Calculated properties

DFT-r2SCAN gives Ag3In [C2/m] an electronic DOS at the Fermi energy of 0.27 per eV per atom.